1. Ba2AgCuS2F2 [P-4m2], electrons: HSE06+SOC maximum PF/τ at 300 K 2.5 ×10¹⁰ W/(m K² s), maximum PF/τ at 600 K 6.6 ×10¹⁰ W/(m K² s), maximum PF/τ at 900 K 11 ×10¹⁰ W/(m K² s)
2. α-rhombohedral B: DFT (r2SCAN) compressive thermal stress along a per unit temperature rise in a fixed cell at 300 K 2.2 MPa/K, temperature derivative of thermal pressure in the b direction at 300 K 2.2 MPa/K, c-axis thermal pressure coefficient at 300 K 2.2 MPa/K
3. WGe2 [Pnma]: HSE06+SOC undoped a-axis Seebeck coefficient at 300 K -33 uV/K, undoped a-axis Seebeck coefficient at 600 K -44 uV/K, undoped a-axis Seebeck coefficient at 900 K -48 uV/K, Seebeck coefficient along b at zero doping and T = 300 K 38 uV/K, Seebeck coefficient along b at zero doping and T = 600 K 62 uV/K, Seebeck coefficient along b at zero doping and T = 900 K 73 uV/K
4. Ga2SiS [I-42d]: DFT (r2SCAN) static k value 13.9
5. Tb5O4(SeO3)2Cl3 [C2/m]: DFT (r2SCAN) maximum phonon frequency 945 cm-1, highest zone-center longitudinal optical phonon frequency 945 cm-1, mean vibrational frequency 298 cm-1, ΘD from the first moment of the phonon DOS 571 K, width of the widest forbidden frequency range between phonon bands 159 cm-1, zero-point vibrational energy (ZPVE) 55.3 meV per atom
6. Na3Fe5O9 [C2/c]: hybrid DFT (HSE06) electronic dielectric constant 3.92, optical refractive index 1.98, birefringence Δn 0.156, below-gap reflectance 0.108, electronic polarizability 25.3 Å³ per formula unit
7. MnO(SeO4) [C2/c]: r²SCAN+U convex hull distance ΔE_hull 108 meV per atom, ρ 4.23 g/cm3
8. Fe6Ge5 [C2/m], at 600 K: DFT (r2SCAN) (remark: metallic, and in good metals electrons carry most of the heat; the lattice part leaves out scattering by electrons, so may be too high) lattice contribution to the thermal conductivity along a within one grain of size 100 nm 1.8 W m⁻¹ K⁻¹, lattice thermal conductivity along the b axis within a single 100 nm grain 1.6 W m⁻¹ K⁻¹, lattice thermal conductivity along the c axis within a single 100 nm grain 1.3 W m⁻¹ K⁻¹